| Formula | Symmetry | Case | Method | Remark | Result |
|---|---|---|---|---|---|
| ilmenite-type NaNbO3 | R-3 | - | PBEsol+DMFT | - | max. long-lived d moment (PM state) 0.061 μB; largest equal-time local magnetic moment of any d shell 1.363 μB |
| Ti₂FeIr₂NiAl₂ | P4̄m2 | - | PBEsol+DMFT | - | max. long-lived d moment (PM state) 0.404 μB; largest equal-time local magnetic moment of any d shell 1.696 μB; mass enhancement m*/m 1.375 |
| SrCa3Rh4Sn4 | I4mm | - | PBEsol+DMFT | - | max. long-lived d moment (PM state) 0.082 μB; largest equal-time local magnetic moment of any d shell 1.125 μB; mass enhancement m*/m 1.069 |
| GdNiO₃ | R3̄c | - | PBEsol+DMFT | - | max. long-lived d moment (PM state) 0.570 μB; largest equal-time local magnetic moment of any d shell 1.348 μB; mass enhancement m*/m 2.611 |
| CaVZnF₆ | P312 | +3.6% biaxial strain parallel to (0001), zero out-of-plane strain | PBEsol+DMFT | - | max. long-lived d moment (PM state) 2.988 μB; largest equal-time local magnetic moment of any d shell 3.016 μB |
| FeSi-type RuSi | P213 | -1% uniaxial strain along [110] | PBEsol+DMFT | - | max. long-lived d moment (PM state) 0.019 μB; largest equal-time local magnetic moment of any d shell 1.417 μB |
| Sn₂TiS₃Se₃ | P3m1 | pressure: 0.5 GPa | PBEsol+DMFT | - | max. long-lived d moment (PM state) 0.054 μB; largest equal-time local magnetic moment of any d shell 1.433 μB |
| CoAu₂CuSn₂ | Immm | - | PBEsol+DMFT | not the ground state | max. long-lived d moment (PM state) 0.569 μB; largest equal-time local magnetic moment of any d shell 1.480 μB; mass enhancement m*/m 1.644 |
| HfTa₂NbC₄ | P4/mmm | - | PBEsol+DMFT | - | max. long-lived d moment (PM state) 0.070 μB; largest equal-time local magnetic moment of any d shell 1.655 μB; mass enhancement m*/m 1.021 |
| Co₅Si | Cmmm | - | PBEsol+DMFT | - | max. long-lived d moment (PM state) 0.496 μB; largest equal-time local magnetic moment of any d shell 1.516 μB; mass enhancement m*/m 1.781 |
| WV₃C₄ | Amm2 | - | PBEsol+DMFT | - | max. long-lived d moment (PM state) 0.220 μB; largest equal-time local magnetic moment of any d shell 1.714 μB; mass enhancement m*/m 1.209 |
| SrRu2GeAs | I4mm | +1% biaxial strain in the (001) plane | PBEsol+DMFT | - | max. long-lived d moment (PM state) 0.055 μB; largest equal-time local magnetic moment of any d shell 1.440 μB; mass enhancement m*/m 1.122 |